According to rVV10, Mg2MnIBr5 (space group #8) has an incompressibility of 21 GPa.
According to PET-OMat-S (machine-learned potential), Co2Ni5Ir (space group #139) has an incompressibility of 193 GPa.
According to HSEsol, HfZn3Al3 (space group #166) has an incompressibility of 89 GPa.
According to DFT (PBEsol), KSr2BiO5 (space group #71) has an incompressibility of 85 GPa.
At the DFT (PBEsol) level, Sr6Pt2Pd (space group P-31m) shows an incompressibility of 30 GPa.
At the MACE-MPA-0 (machine-learned potential) level, Au5CuSn6 (space group P-31m) shows an incompressibility of 74 GPa.
At the MACE-MPA-0 (machine-learned potential) level, Ru6Ta3Mo3Ni4 (space group Fmm2) shows an incompressibility of 246 GPa.
According to PET-MAD-S 1.6 (machine-learned potential), Mg5In2Sn2 (space group #12) has an incompressibility of 44 GPa.
At the PET-MAD-S 1.6 (machine-learned potential) level, Ga3BP4 (space group Amm2) shows an incompressibility of 89 GPa.
At the PET-OMat-S (machine-learned potential) level, Nb2TaMo3W3 (space group Cm) shows an incompressibility of 242 GPa.
At the PET-MAD-S 1.6 (machine-learned potential) level, Sc4Rh2AuCu (space group #166) shows an incompressibility of 116 GPa.
According to PET-MAD-S 1.6 (machine-learned potential), Y4Al5Zn (space group Amm2) has an incompressibility of 61 GPa.
According to DFT (PBEsol), FeGeOS (space group #19) has an incompressibility of 75 GPa.
According to DFT (PBEsol), InSbTe2 (space group #166) has an incompressibility of 40 GPa.
At the r2SCAN+D3(BJ) level, Ga2Te4Se (space group #12) shows an incompressibility of 21 GPa.
According to PET-OMAD-S (machine-learned potential), Ag8Sn (space group #139) has an incompressibility of 105 GPa.
According to DFT (PBEsol), Rh8CoNi (space group P2/m) has an incompressibility of 279 GPa.
According to DFT (PBEsol), Hf2ZrTi3N6 (space group #8) has an incompressibility of 273 GPa.
According to DFT (r2SCAN), LiCuAl2Se4 (space group #121) has an incompressibility of 56 GPa.
At the DFT (PBEsol) level, CaBiO3 (space group #148) shows an incompressibility of 111 GPa.
According to SevenNet-0 (machine-learned potential), ordered HfCuSn0.5Si0.5As0.75P0.25 (space group #42) has an incompressibility of 130 GPa.
At the PET-OMat-S (machine-learned potential) level, Cr16CoNi (space group C2/m) shows an incompressibility of 206 GPa.
At the DFT (PBEsol) level, BeGaSiN3 (space group #9) shows an incompressibility of 213 GPa.
At the MACE-MPA-0 (machine-learned potential) level, YAlCO (space group #186) shows an incompressibility of 160 GPa.
At the SevenNet-0 (machine-learned potential) level, Cu3AsSe4 (space group #215) shows an incompressibility of 56 GPa.
According to PET-OMAD-S (machine-learned potential), LaIrZn (space group #62) has an incompressibility of 101 GPa.
At the MACE-MPA-0 (machine-learned potential) level, MnFePdNi (space group #156) shows an incompressibility of 115 GPa.
At the MACE-MPA-0 (machine-learned potential) level, RhPt2Zn (space group #166) shows an incompressibility of 216 GPa.
At the DFT (PBEsol) level, NbRhAl2 (space group #65) shows an incompressibility of 177 GPa.
At the hybrid DFT (HSE06) level, Zr6CoIn2 (space group #189) shows an incompressibility of 107 GPa.
According to PET-MAD-S 1.6 (machine-learned potential), GeSi8C (space group #160) has an incompressibility of 97 GPa.
At the DFT (PBEsol) level, HfPdAgAl (space group F-43m) shows an incompressibility of 153 GPa.